DFT results

CoCuInBi intermetallic (space group No. 26), (010) surface plane, 11.0-Å-thick slab by BEEF-vdW -> density of states within about 0.2 eV of the Fermi energy 0.752 states/eV per atom
Bi2Se2ICl (space group Pmn21) by r²SCAN -> density 6.067 g/cm^3, mean nearest-neighbour (NN) spacing 2.848 angstrom, lattice constant a 4.141 angstrom, lattice parameter b 8.232 angstrom, unit-cell edge length c 11.85 angstrom, mean nearest-neighbour (NN) distance of iodine for a coordination number of 2 3.227 angstrom
Cu2GeO4 (space group No. 15), Sn_Ge center, site fraction 1/4 by r²SCAN -> substitutional energy 0.73 eV
ordered Cd0.4Zn0.6O (space group No. 44), Cu_Zn center (site 1 of 2), site fraction 1/9 by LDA (remark: doubtful: it includes the strain energy of another functional's geometry) -> substitutional energy 2.85 eV